formula & symmetry & system & theory & remark & result \\
\hline
CH$_3$CH(CH$_3$)OH adsorbed on Ir(111) precovered with hexafluoroacetylacetonate at 1.9 per nm² & - & 1.61 nm² cell, hfac: hexafluoroacetylacetonate & rev-vdW-DF2 & - & net Bader charge on the adsorbate 0.21 e; work function change on adsorption -0.43 eV; highest harmonic wavenumber of the adsorbate 3279 cm-1 \\
α-gallium(III) nitride & - & defect pair of germanium replacing gallium and lithium replacing gallium, charge 0, spin 1/2, about Cs symmetry, nucleus: Ge with 4 N at 1.83 to 1.89 Å, part of the defect, 5.12 Å from the atom with the most spin & HSE06 & the isotropic part lacks core polarization & principal ⁷³Ge hyperfine value (smallest in size) 0.08 MHz; principal ⁷³Ge hyperfine value (middle in size) 0.10 MHz; principal ⁷³Ge hyperfine value (largest in size) -0.12 MHz \\
hydroxylated wz-ZnO(0001) with 5.6 bridging OH per nm² & - & reaction OH* + HCOOH → O2CH* + H2O (surface group's replacement), 1.08 nm² simulation cell & r2SCAN+rVV10 & the polar slab has an unscreened field; the product isn't quite the equation's & zero-point correction to the reaction energy (from the separated reactants to the separated products) -0.03 eV \\
NiSi$_2$ (nickel disilicide) & No. 225 & chromium replacing nickel, chemical potentials bounded by the elemental phases or spontaneous vacancy formation, competing compounds not considered & RPBE on r2SCAN geometries & not checked against measurements & solution energy (Ni-rich, Cr from bulk Cr) 0.78 eV; solution energy (Si-rich, Cr from bulk Cr) -0.16 eV \\
aqueous-phase oxidation of Ga(OH)$_2$(H$_2$O)-PH$_2$ (a model cluster for GaP) with Br$_2$ at the Ga-P bond & - & reactants plus 3 explicit H2O, etchant conc. 1 M, multistep oxidative route & r2SCAN-D4/SMD//B3LYP-D4 & this method missed its lab check; rough, as its top isn't a saddle; the metal has fewer neighbors than in many solids, so may react far more easily than its film; the metal may hold too few waters; ωB97M-V's barriers on metals are below measured ones & Gibbs energy barrier at 25 °C (largest rise from the reactants or any minimum reached first) 7.9 kJ/mol; log10 of the Eyring rate per bond in s⁻¹ (25 °C, 1 mol/L of etchant) 11.4 \\
gaseous Pt(MeCp)HMe2 & - & name: hydridodimethyl(methylcyclopentadienyl)platinum & ωB97X-D3(BJ) & - & smallest C-Pt-MeCp angle 128 degrees; largest C-Pt-MeCp angle 130 degrees; H-Pt-MeCp angle 132 degrees \\
H-Si(110) surface with each top Si atom singly terminated & - & etch step (*Si)(*SiH)2Si• + CH3F(g) → (*Si)(*SiH)2SiF + CH3(g) (the dangling bond taking F from CH3F), lateral cell size: 1.25 nm² & r2SCAN+rVV10 & not checked against measurements & adsorption energy before reaction (negative if bound) -0.17 eV; reaction energy (from the separated reactants to the separated products) -1.03 eV; reaction energy (from the separated reactants to the adsorbed products, before desorption) -1.14 eV; desorption energy of the gaseous product 0.11 eV \\
wet-etch step in which aqueous F⁻ breaks the Sn-O bond of the SnO$_2$ cluster model Sn(OH)F$_2$-OSn(OH)$_3$ & - & 3 additional explicit water molecules, 1 M etchant, alternative to the lowest pathway found, incoming group binds to the metal first & PBE0-D3(BJ)/SMD//B3LYP-D4 & this method missed its lab check; the metal has fewer neighbors than in many solids, so may react far more easily than its film; the metal may hold too few waters; ωB97M-V's barriers on metals are below measured ones; forms with a further bridge, which can be much lower, were left out & Gibbs energy barrier at 25 °C (largest rise from the reactants or any minimum reached first) 65.0 kJ/mol \\